When O in place of N at the 180° domain wall on (10-10) in wurtzite GaN (the zigzag inversion boundary IDB*, charge +1, one defect per 99 Å² of wall) is calculated with r²SCAN+rVV10, the shortest bond of O (at its best place at the wall) is 1.99 Å, the Bader charge of O (at its best place at the wall) is -1.36 e, the shortest bond of O (in its preferred domain) is 2.02 Å and the Bader charge of O (in its preferred domain) is -1.35 e. When O in place of N at the 180° domain wall on (11-20) in wurtzite AlN (the armchair inversion boundary, charge +1, one defect per 107 Å² of wall) is calculated with r²SCAN+rVV10, the shortest bond of O (at its best place at the wall) is 1.90 Å, the Bader charge of O (at its best place at the wall) is -1.80 e, the shortest bond of O (in its preferred domain) is 1.95 Å and the Bader charge of O (in its preferred domain) is -1.80 e. We ran r²SCAN+rVV10 on Sc substituting for Al paired with O substituting for N at the 180° domain wall on (21-30) in wurtzite AlN (IDB* domain wall, kink-to-kink distance 2½ cells, step carried by the kinks already present, charge +1, two-site defect at (0.333, 0.667, 0) and (-0.333, 0.333, 0) of the nonpolar parent unit cell, planar defect density of 1 per 82 Å² of wall) and found that its shortest bond of O (in its preferred domain) is 1.90 Å and its Bader charge of O (in its preferred domain) is -1.72 e.